DFT results

1. monoclinic HfO2 (space group P21/c), Sn on Hf's site next to interstitial N, charge +2, spin 1/2, about C1 symmetry, nucleus: O with 1 N at 1.34 Å and 2 Hf at 2.19 to 2.26 Å, 1.34 Å from the atom with the most spin: r²SCAN on HSE06 geometries (remark: in a test radical the isotropic part was over 25% off the all-electron value) isotropic part of the ¹⁷O hyperfine tensor -26.5 MHz, electron–nuclear dipolar coupling constant T for ¹⁷O (A∥ = A$_{iso}$ + 2T) -27.9 MHz
2. amorphous SiO$_2$ with 4.1 F/nm², etch step (*O)SiF3 + CF3(g) → *O• + SiF3(CF3)(g) (CF3• breaking the last Si-O back bond, from the Si side; once the site has reacted with 2 HF), at a site where one Si atom starts bonded to F at 1.56, F at 1.57, F at 1.57, O at 1.60 Å, 1.45 nm² cell: HSE06-D3(BJ)//r²SCAN+rVV10 with a ωB97M-V cluster correction (remark: not checked against measurements; one patch of a glass that a learned potential made; one site of one small amorphous model; other bonds change too; the surface is metastable, as it has a lower form) net reaction energy including product desorption, relative to the separated reactants 2.99 eV, reaction energy with products still adsorbed, relative to the separated reactants 2.44 eV, desorption energy (E$_{des}$) of the gas-phase product 0.54 eV